Q: What does PBEsol ΔSCF on r²SCAN+rVV10 geometries give for a C atom (in C3H8N; bonded to 3 H and N; one of 2 alike) of reacted Hf(NEtMe)4 (split into C6H16HfN2 (on O and Si) and 2 × C3H8N (on Si)) on dehydrated amorphous SiO2 with strained, exposed Si sites and 1.4 free OH/nm² (adsorption density 0.69 nm⁻²) (remark: not checked against measurements; one small patch, and a learned potential made the glass; the surface is metastable, as it has a lower form; other products may be lower)?
A: The ΔBE(C 1s) relative to C bonded to 3 H and 1 N in Hf(NEtMe)4(g) is 0.11 eV.

Task: estimate the RPBE ΔSCF on r²SCAN+rVV10 geometries result for a C atom (bonded to 2 F and C, and to 2 Mo of the surface) of intact adsorbed hexafluorobutadiene on adsorbate-free Mo (110) facet (adsorption density 0.89 nm⁻²) (remark: not checked against measurements; at best metastable, as a reacted form is lower).
Answer: chemical shift of the carbon 1s binding energy relative to C with 2 F and one C as neighbours in C4F6 vapour after adding the work function of the surface without adsorbate -3.55 eV

Q: What does r²SCAN ΔSCF on r²SCAN+rVV10 geometries give for a C atom (in C5H7O2; bonded to O and 2 C; one of 2 alike) of reacted acetylacetone (enol) (split into C5H7O2 (on Hf) and H (on O)) on bare (001) surface of monoclinic HfO2 (adsorption density 0.95 nm⁻²) (remark: not checked against measurements; the surface is metastable, as it has a lower form; other products may be lower; less sure, as electrons probably drifted into a level that the hole pulls down)?
A: The C 1s core-level shift relative to C bonded to O and 2 C in gas-phase Hacac (heavy-atom neighbors at 1.31, 1.38 and 1.49 Å) is 0.26 eV and the final-state (screening) part of the C 1s shift (relative to C bonded to O and 2 C in gaseous Hacac, 1.31, 1.38 and 1.49 Å from its heavy neighbours) is -1.42 eV.

Task: estimate the r²SCAN ΔSCF on r²SCAN+rVV10 geometries result for a C atom (bonded to 3 H and Ga; C-Ga 2.03 Å) of intact adsorbed GaMe3 on Ru(0001)-p(2×2)-O (θ = 1/4, hcp sites) (adsorption density 0.99 nm⁻²) (remark: not checked against measurements; at best metastable, as a reacted form is lower).
Answer: C 1s binding energy shift with respect to C bound to 3 H and one Ga in gaseous trimethylgallium after addition of the adsorbate-free substrate's work function -1.58 eV, initial-state part of the C 1s shift (relative to C bonded to 3 H and Ga in gaseous GaMe3, after adding the adsorbate-free surface's work function) 1.12 eV and final-state (screening) part of the C 1s shift (relative to C bonded to 3 H and Ga in gaseous GaMe3, after adding the adsorbate-free surface's work function) -2.70 eV

Q: What does PBEsol ΔSCF on r²SCAN+rVV10 geometries give for a C atom (in C3H9AlNO; bonded to H, O and 2 C) of the adsorbed product of the step N-AlMe(OiPr)* + NH3 → N-Al(NH2)(OiPr)* + CH4 (earlier: AlMe2(OiPr) monomer binds at N-H and loses Me as CH4) on β-Si3N4(0001) with 6.0 NH2 and 6.0 NH per nm² (coverage 0.67 per nm²) (remark: not checked against measurements; the product may have lower forms)?
A: The C 1s core-level shift (CLS) referenced to the C atom with H, O and 2 C neighbors in gas-phase Al(CH3)2(OiPr) is -1.52 eV.

Task: estimate the RPBE ΔSCF on r²SCAN+rVV10 geometries result for a C atom (in C8H10O2Ru; bonded to O and Ru, and to 3 W of the surface) of the adsorbed product of the step Ru(dmbd)(CO)3 → Ru(dmbd)(CO)2* + CO* (dmbd = 2,3-dimethylbutadiene) on bare W(110) (coverage 0.88 per nm²) (remark: not checked against measurements; the product may have lower forms).
Answer: C 1s XPS chemical shift vs. C bonded to O and Ru in the free Ru(dmbd)(CO)3 molecule, corrected by adding the bare surface's work function -3.42 eV

Task: estimate the HSE06 ΔSCF on r²SCAN+rVV10 geometries result for a C atom (in C10H24MoN3; bonded to N and 3 C; one of 2 alike) of the adsorbed product of the step Si-H* + Mo(NtBu)2(NMe2)2 → Si-Mo(NtBu)2(NMe2)* + HNMe2 on Si(100)-(2×1), with one H on each dimer atom (coverage 0.85 per nm²) (remark: not checked against measurements; the product may have lower forms).
Answer: core-level C 1s binding-energy shift (relative to C bonded to N and 3 C in gaseous Mo(NtBu)2(NMe2)2) -0.30 eV

Q: What does RPBE ΔSCF on r²SCAN+rVV10 geometries give for a C atom (in C14H17Ru; bonded to 3 H and C; 3.3 Å above the adsorbate-free surface's top heavy atom) of reacted Ru(EtCp)2 (split into C14H17Ru (on Ir) and H (on Ir)) on bare Ir(111) (coverage 0.98 per nm²) (remark: not checked against measurements; other products may be lower)?
A: The core-level C 1s binding-energy shift (relative to C bonded to 3 H and C in gaseous Ru(EtCp)2, after adding the adsorbate-free surface's work function) is -0.55 eV.

Q: What does PBEsol ΔSCF on r²SCAN geometries give for a H_i-C_Si pair in 4H-SiC (4H polytype, charge +1, on the Si site with 4 C at 1.88 to 1.89 Å, atom: C with 3 C at 1.53 to 1.54 Å, part of the defect) (remark: such values missed their lab check; less sure, as charge may have moved towards the hole)?
A: The C 1s core-level binding energy shift relative to the average over C sites in the perfect crystal is 3.51 eV.

Task: estimate the r²SCAN ΔSCF result for the point defect N_C in diamond (C) (charge +1, atom: C with 3 C at 1.54 Å and 1 N at 1.56 Å, 1.6 Å from the defect) (remark: such values missed their lab check).
Answer: C 1s core-level shift relative to the perfect crystal 2.18 eV, initial-state C 1s binding-energy shift with respect to the pristine crystal 2.23 eV and screening contribution to the C 1s binding-energy shift with respect to the pristine crystal -0.05 eV

Task: estimate the PBEsol ΔSCF on r²SCAN+rVV10 geometries result for a C atom (bonded to 3 H and C) of intact adsorbed SiMe3(OEt) on amorphous Al2O3 with 7.2 OH per nm² (coverage 0.90 per nm²) (remark: not checked against measurements; one small patch, and a learned potential made the glass; the surface is metastable, as it has a lower form).
Answer: core-level C 1s binding-energy shift (relative to C bonded to 3 H and C in gaseous SiMe3(OEt)) -0.10 eV